Computed values

Within HSE, LiLaCdAs2 (P-3m1) is found to have a calculated minimum vertical gap between the valence and conduction bands of 1.19 eV.